First-principles data

SOGGA run on Ba₂CN₂BrI (space group Cm), pressure: 6 GPa (remark: without LO-TO splitting) finished: maximum zone-center phonon frequency (no LO-TO splitting) = 2067 cm^-1
PBEsol run on ordered Cd₀.₅Mg₀.₅Se₀.₂₅S₀.₇₅ (space group C2) (remark: without LO-TO splitting) finished: maximum zone-center phonon frequency (no LO-TO splitting) = 345 cm^-1
PBEsol run on tetragonal Mn₃Ge (space group I4/mmm) (remark: not the ground state; without LO-TO splitting) finished: maximum zone-center phonon frequency (no LO-TO splitting) = 318 cm^-1
PBEsol run on TiSi₃C₄ (space group R3m), pressure: 16 GPa (remark: without LO-TO splitting) finished: maximum zone-center phonon frequency (no LO-TO splitting) = 925 cm^-1
EAM (force field) run on Au₂Ag₃ (space group C2/m) (remark: without LO-TO splitting) finished: maximum zone-center phonon frequency (no LO-TO splitting) = 165 cm^-1
HSE06 run on RhGeO₄ (space group Cmmm), uniaxial [010] strain of -1% (remark: without LO-TO splitting) finished: maximum zone-center phonon frequency (no LO-TO splitting) = 860 cm^-1
r2SCAN run on Sc₂AlHg (space group Fm3̄m) (remark: without LO-TO splitting) finished: maximum zone-center phonon frequency (no LO-TO splitting) = 260 cm^-1
r2SCAN run on Ag2HSeI (space group P21/m) (remark: without LO-TO splitting) finished: maximum zone-center phonon frequency (no LO-TO splitting) = 2344 cm^-1
r2SCAN run on Au6LiAg (space group Cmmm) (remark: without LO-TO splitting) finished: maximum zone-center phonon frequency (no LO-TO splitting) = 271 cm^-1
MACE-MPA-0 (machine-learned potential) run on InB3N2As2 (space group Amm2) (remark: without LO-TO splitting) finished: maximum zone-center phonon frequency (no LO-TO splitting) = 976 cm^-1
PET-OMat-S (machine-learned potential) run on YCrF₆ (space group R3̄), (0001) plane strained biaxially by -4.5%, remaining dimensions unchanged (remark: without LO-TO splitting) finished: maximum zone-center phonon frequency (no LO-TO splitting) = 599 cm^-1
WC run on stannite Cu₂ZnGeTe₄, uniaxial [100] strain of +1.5% (remark: without LO-TO splitting) finished: maximum zone-center phonon frequency (no LO-TO splitting) = 230 cm^-1
r2SCAN run on Ta₂CN (space group P3m1), -1% biaxial strain parallel to (0001) (remark: without LO-TO splitting) finished: maximum zone-center phonon frequency (no LO-TO splitting) = 686 cm^-1
r2SCAN run on Ba2OsBiO6 (space group R-3), at 1.5 GPa (remark: not the ground state; without LO-TO splitting) finished: maximum zone-center phonon frequency (no LO-TO splitting) = 743 cm^-1
PBEsol run on ordered Cd₀.₈Zn₀.₂Se₀.₂Te₀.₈ (space group I4̄m2) (remark: without LO-TO splitting) finished: maximum zone-center phonon frequency (no LO-TO splitting) = 182 cm^-1
PBEsol run on CeCuGe (space group P6₃/mmc), -1.6% biaxial strain parallel to (0001) (remark: without LO-TO splitting) finished: maximum zone-center phonon frequency (no LO-TO splitting) = 252 cm^-1
PBEsol run on V2MoCr (space group Fm-3m), +1.5% uniaxial strain along [110], other dimensions held (remark: without LO-TO splitting) finished: maximum zone-center phonon frequency (no LO-TO splitting) = 301 cm^-1
HSE06 run on Mg₂YFe₂ (space group I4/mmm) (remark: doubtful: the run may have ended in a false, metastable or unconverged electronic or spin state; without LO-TO splitting) finished: maximum zone-center phonon frequency (no LO-TO splitting) = 298 cm^-1
r2SCAN run on Ta₄Mo (space group R3̄m) (remark: without LO-TO splitting) finished: maximum zone-center phonon frequency (no LO-TO splitting) = 210 cm^-1
r2SCAN run on InGa₅P₃As₃ (space group P3m1), in the InGa₅P₃Sb₃ lattice (remark: without LO-TO splitting) finished: maximum zone-center phonon frequency (no LO-TO splitting) = 324 cm^-1
r2SCAN run on BaSrCuAs₂ (space group Cmc2₁) (remark: doubtful: it relaxed to a cell whose proportions differ from the given one's by over 8%; without LO-TO splitting) finished: maximum zone-center phonon frequency (no LO-TO splitting) = 218 cm^-1
LDA run on HfReSe₂Te₂ (space group P6̄m2) (remark: without LO-TO splitting) finished: maximum zone-center phonon frequency (no LO-TO splitting) = 252 cm^-1
HSE06 run on MgAl2Ge2 (space group P-3m1) (remark: without LO-TO splitting) finished: maximum zone-center phonon frequency (no LO-TO splitting) = 327 cm^-1
r²SCAN+D4 run on ordered CsBaAs₀.₅Sb₀.₅ (space group P4mm) (remark: without LO-TO splitting) finished: maximum zone-center phonon frequency (no LO-TO splitting) = 118 cm^-1